Simulation summary

compound; space group; system; functional; remark; result
germanium (100)-(2×1) surface, dimer dangling bonds each saturated by one H; -; reaction Ge-H* + SiH2(NEt2)2 → Ge-SiH2(NEt2)* + HNEt2 (ligand exchange on a hydrogen-ended surface), lateral cell area of 1.28 nm²; r²SCAN+rVV10; "not checked against measurements; a lower path may exist"; "activation barrier relative to the adsorbed state 0.60 eV; energy of the transition state above the separated reactants -0.03 eV; ΔE‡_rev (adsorbed products) 0.34 eV; overall reaction barrier, maximum energy rise from any state to a subsequent state, including product desorption 0.60 eV"
cleavage of the Si–Si bond in the Si cluster model Si(OH)3-SiH(SiH3)2 by aqueous HF2⁻; -; with 3 extra explicit water molecules and 1 M etchant, via an associative route; ωB97M-V/C-PCM//B3LYP-D4; this method missed its lab check; "Gibbs free energy of the reactant complex relative to the separated reactants at 25 °C 5.5 kJ/mol; first transition-state free energy referenced to the reactants at infinite separation (silicon–fluorine bond formation, 25 °C) 48.7 kJ/mol; ΔG(INT1, adduct) at 25 °C relative to separated reactants 26.1 kJ/mol; Gibbs free energy of TS2 (Si–Si bond cleavage) relative to the separated reactants at 25 °C 43.1 kJ/mol; Gibbs free energy of the second intermediate (bond cleaved, new group on the central atom) relative to the separated reactants at 25 °C 8.7 kJ/mol; G_rel of the 3rd TS (H transfer, T = 25 °C, zero at separated reactants) 23.1 kJ/mol"
Ga dangling bond (backed by three N) with added SH near the interface of Al2SiO5 on GaN(0001); -; in the GaN, 0.8 Å away from interface 1 with Al2SiO5, gallium face (0001); TASK; "one site in one model; a metastable level in HSE06; a lower structure may be missing; the passivant also bonds to other atoms; a nearby site is lower; a lower state of another sort isn't counted; includes a wider rearrangement of the stack; its depth differs with its charge; the same calculation in HSE06 missed its lab check"; trap energy ET − EV for the +2/+1 transition, with respect to the GaN valence band 2.37 eV
HfZrO4; Pc; Ag on Hf's site, polar orthorhombic phase, Hf and Zr in alternate (001) planes, charge +1, spin 1, about C1 symmetry, nucleus: Zr with 7 O at 2.02 to 2.26 Å, 4.37 Å from the atom with the most spin; DD-PBE0 on HSE06 geometries; "not checked against measurements; a lower, rearranged state exists"; ⁹¹Zr quadrupole coupling constant CQ -36.8 MHz
the aqueous cleavage of the Si-Ge bond of SiH2(GeH3)-GeH3 (a cluster model of SiGe) by HF2⁻; -; 1 further explicit water, etchant at 1 mol/L, associative path; PBE0-D3(BJ)/SMD//B3LYP-D4; "this method missed its lab check; with so few waters the separated reactants lie too high, so the etchant seems too reactive"; "Gibbs free energy of the reactant complex relative to the separated reactants at 25 °C 32.2 kJ/mol; first transition-state free energy referenced to the reactants at infinite separation (silicon–fluorine bond formation, 25 °C) 71.8 kJ/mol; Gibbs free energy change for forming the intermediate adduct from the separated reactants at 25 °C 58.3 kJ/mol; ΔG‡ of TS2 (Si–Ge scission with 2 H transfers, 25 °C) measured from the separated reactants 101.7 kJ/mol; Gibbs free energy change from the separated reactants to the product complex at 25 °C -28.3 kJ/mol"
HfO2:(Y,W) in the polar Pca2₁ phase, on 6.25% and 3.12% of cation sites respectively; -; zero external stress, single Hf29Y2WO64 SQS cell, concerted ferroelectric switching via tetragonal geometry; PBEsol; "the same calculation in r2SCAN+rVV10 missed its lab check; real films switch at far lower fields"; "intrinsic Ec from the steepest slope of the path (forward) 14.9 MV/cm; Ec,int from the path's maximum slope, backward direction 15.7 MV/cm"
amorphous Ga-Zn oxide (Ga:Zn = 1:2); -; "O atom (bonded to 1 Ga and 3 Zn; 3.61 Å from the defect) at interstitial H (charge +1; as a hydroxyl; nearest metals Zn at 2.4 Å, Zn at 2.5 Å, Ga at 2.6 Å, Zn at 2.7 Å and Ga at 3.4 Å)"; r²SCAN; "not checked against measurements; a learned potential made the glass; includes a lasting rearrangement of the glass; without the cell's charged background, about 0.2 eV higher per unit of positive charge; with the core hole its sign may differ"; "initial-state O 1s core-level binding energy shift relative to the O average in the defect-free film 0.41 eV; initial-state O 1s core-level binding energy shift relative to the same atom in the defect-free structure 0.16 eV"
amorphous InGaZnO4 with a low mass density of 4.75 g cm⁻³; -; "O atom (neighbours Ga at 1.82 Å (which has 4 O), Zn at 1.98 Å (4 O), In at 2.15 Å (3 O); 3.28 Å from the defect) at an O vacancy holding one H (charge 0; as H on metal; the missing O was bonded to 1 Ga and 2 Zn; nearest metals Ga at 1.7 Å, Zn at 2.8 Å, Zn at 2.8 Å, In at 3.0 Å and In at 3.6 Å)"; HSE06 on r²SCAN geometries; "a learned potential made the glass; this form is never the stable one in HSE06"; "l = 0 component of the spin population in the atom's PAW augmentation sphere 0.008 electrons; atomic p spin population (PAW sphere) 0.074 electrons"
hydroxylated monoclinic HfO2(-111), with 2.3 terminal OH and 2.3 bridging OH per nm²; -; "band of the Hf-O stretch of O bonded to Hf and Mo (mixed with the skeletal bend at Mo bonded to four F and three O; symmetric Mo-F stretch of F bonded to Hf and Mo; one mode per cell) at the reacting site after the step O-MoF5* + H2O → O-MoF4(OH)* + HF (earlier: MoF6 binds at O-H and loses F as HF), 1.3 nm² cell"; PBEsol; "not checked against measurements; other bonds also changed, which the equation doesn't show; the product may have lower forms; less sure, as it couples to atoms that were held; rough, from few k-points"; total in-plane IR intensity per cell (both components added) 170 km/mol
a bilayer of GaSe-type GaInSe2 (Se-Ga-In-Se from the bottom) on SnSe2 sliding from AbC AccA to AbC BaaB stacking; -; sites lettered from the bottom, anions in capitals, strained to a common lattice; LDA; not checked against measurements; peak interlayer shear stress out of AbC AccA stacking 361 MPa
single W adatom on the Cu_0.75Pb_0.25 top layer of Cu(111); -; -; transition-state theory on r²SCAN+rVV10; "not checked against measurements; the adatom is metastable, as it's lower once it enters or rearranges the surface; functionals disagree on its spin; the added element's arrangement is assumed; the prefactor is assumed, and may be tenfold off"; "exchange rate per path with a surface atom at 25 °C 2.3e-06 s⁻¹; exchange rate per path with a surface atom at 100 °C 0.0098 s⁻¹; exchange rate per path with a surface atom at 250 °C 130 s⁻¹; exchange rate per path with a surface atom at 400 °C 26000 s⁻¹"
α-alumina; -; Ca substituting for Al adjacent to C substituting for Al, charge -3, spin 1/2, about C1 symmetry, nucleus: O with 1 C at 1.41 Å, 2 Al at 1.85 to 1.92 Å and 1 Ca at 2.12 Å, 1.41 Å from the atom with the most spin; PBEsol on HSE06 geometries; -; "isotropic ¹⁷O hyperfine constant A_iso -10.3 MHz; uniaxial hyperfine constant b of the oxygen-17 nucleus (A∥ = a + 2b) -11.1 MHz; ¹⁷O quadrupole coupling constant -7.33 MHz; integrated spin magnetization in the atom's Voronoi volume 0.066 electrons"
surface reaction cyclo[CH2CH2CH2CH2CH2CH2](ads) → cyclo[CH2CH2CH2CH2CH2CH](ads) + H(ads) on RuAl(110) with mixed Al/Ru termination; -; -; RPBE//rev-vdW-DF2; not checked against measurements; surface reaction energy ΔE, each adsorbate in its own cell 0.54 eV
amorphous InZnO_x (In/Zn = 2/1); -; "In atom (with a share of the trapped electrons; neighbours O at 2.04, 2.19 and 2.51 Å; nearest metal In at 2.88 Å; 2.97 Å from the defect) at an O vacancy holding one H (charge -1; as H on metal; the missing O was bonded to 3 In; nearest metals In at 1.8 Å, In at 2.0 Å, In at 3.0 Å, In at 3.5 Å and Zn at 3.5 Å)"; r²SCAN ΔSCF; "not checked against measurements; a learned potential made the glass; it may ionize in a larger cell; metals trap two of the electrons, and in HSE06 such forms are almost never as stable as charge +1; includes a lasting rearrangement of the glass; without the cell's charged background, about 0.2 eV higher per unit of positive charge"; ΔBE(In 3d) relative to the In mean in the defect-free film -0.47 eV
aqueous ligand exchange reaction [Ge(OH)6]²⁻ + C9H7NO → [Ge(C9H6NO)(OH)5]²⁻ + H2O; -; ligand, in any protonation state: 8-hydroxyquinolinate; PBE0-D3(BJ)/SMD//B3LYP-D4 with no outer waters; not checked against measurements, and ωB97M-V/SMD's mean absolute error on binding constants is 9.3 log units; log Keq at 25 °C 0.0
TiBr4 coadsorbed with a pre-existing N(CH3)2 adlayer (3.7 per nm²) on Si-terminated C54-TiSi2(111); -; lateral cell area: 1.36 nm²; RPBE//rev-vdW-DF2; "a rough estimate, and no saddle; the path's top lies elsewhere"; energy barrier for the molecule to penetrate the adlayer, relative to the gas phase 2.51 eV
gas-phase ligand exchange Rh(Me-amd)(CO)2 + AlCl3 → RhCl(CO)2 + Al(Me-amd)Cl2; -; Me-amd: N,N'-dimethylacetamidinate; ωB97X-D3(BJ); -; "distance between the newly bonded Rh and Cl atoms in the first product 2.24 angstrom; Mayer bond order of the first product's new rhodium–chlorine bond 0.84; Hirshfeld atomic charge of rhodium in product 1 0.27 e; length of the new aluminum–nitrogen bond in the second reaction product 1.90 angstrom; Al-N Mayer BO (bond formed, product 2) 1.46; Hirshfeld charge on Al in the second product 0.46 e"
monoclinic zirconia; P21/c; Ge substituting for Zr adjacent to Cl substituting for O, most favourable atomic arrangement for each defect charge; HSE06; "it may have changed its form; not checked against measurements"; formation enthalpy change of the defect in charge state -1 with -2% equibiaxial strain in the (001) plane, Fermi energy at the valence-band edge 439 meV
complex ion [Ru(NH3)2(H2O)4]⁴⁺ dissolved in water; -; geometry: octahedral, multiplicity: 3; B3LYP-D4/C-PCM with no outer waters; -; highest harmonic vibrational frequency 3739 1/cm
alpha-quartz silica; -; S substituting for O adjacent to Ge substituting for Si, charge +1, spin 1/2, about C1 symmetry, nucleus: Si with 3 O at 1.58 to 1.59 Å and 1 S at 2.18 Å, 2.18 Å from the atom with the most spin; r²SCAN on HSE06 geometries; -; integrated spin magnetization in the atom's Voronoi volume -0.005 electrons
ethanethiol on the clean Ru(10-10) surface; -; molecularly adsorbed at 1.09 per nm²; r²SCAN+rVV10; at best metastable, as a reacted form is lower in r2SCAN+rVV10; "shortest S_ads–Ru_surf bond distance 2.30 angstrom; largest change in S-H bond length on adsorption 0.018 angstrom; largest change in S-C bond length on adsorption 0.010 angstrom"
the reaction Ni(tmeda)Cl2* → NiCl2* + tmeda* on Ni/Si-terminated NiSi(111) precovered with 5.2 Cl per nm²; -; 1.54 nm² cell, tmeda: tetramethylethylenediamine; r²SCAN+rVV10//rev-vdW-DF2; "the same calculation in rev-vdW-DF2 missed its lab check on clean surfaces' barriers; the layer rearranges into a higher form than its reference, and a lower one may exist; the search may have missed a lower arrangement of the layer; the path may rise further; any barrier to entering the layer is left out; only an estimate, as no saddle converged; may be bound too weakly, as this method favours another spin; the top lies below the separated reactants or products"; ETS − E(gas-phase reactant) -0.95 eV
amorphous InGaO_x (In/Ga = 2/1); -; "O atom (bonded to 3 In; 2.86 Å from the defect) at an O vacancy (charge +2; the missing O was bonded to 2 In and 1 Ga; nearest metals Ga at 2.0 Å, In at 2.2 Å, In at 2.6 Å, In at 3.0 Å and Ga at 3.4 Å)"; r²SCAN; "not checked against measurements; a learned potential made the glass; without the cell's charged background, about 0.2 eV higher per unit of positive charge; with the core hole its sign may differ"; "initial-state O 1s core-level binding energy shift relative to the O average in the defect-free film -0.05 eV; initial-state O 1s core-level binding energy shift relative to the same atom in the defect-free structure 0.19 eV"
InAl3As4; P-43m; Re on Al's site, an ordered alloy; r²SCAN; -; "Re–As nearest-neighbour bond length for charge -1 2.43 angstrom; off-center displacement of Re (charge state -1) 0.06 angstrom"